Calculations on orthorhombic AgSnTlS$_{3}$ [Cmcm] (-1.6% isotropic strain within the (001) plane) with HSE06 hybrid DFT yield an onset of the high-absorption region (α ≥ 10/μm) of 2.183 eV, a spectral reflectance at 589 nm of 35.24 %, an index of refraction at 589 nm of 3.886, an index of refraction at 193 nm of 1.623 and an imaginary part of the refractive index at 193 nm of 1.973.

Calculations on NbS [P-6m2] (+2% biaxial strain in the (10-10) plane, other dimensions held) with r2SCAN meta-GGA yield a density of electronic states g(E) within roughly 0.2 eV on either side of the Fermi level of 0.644 states/eV per atom, a mean Fermi speed of 5.541 10⁵ m/s, a strain energy of 17.40 meV per atom and an average in-plane stress (σ$_{xx}$ + σ$_{yy}$)/2 (tensile > 0) of 8.420 GPa.

Calculations on trigonal ordered Al$_{0.5}$Ga$_{0.5}$N [P3m1] with GW (G0W0@LDA) yield a calculated bandgap energy of 4.4 eV.

Calculations on monoclinic BaAg$_{2}$IrF$_{8}$ [P2/m] (+1.5% isotropic strain within the (100) plane) with GGA-PBEsol yield a volume per atom of 16 Å³ per atom.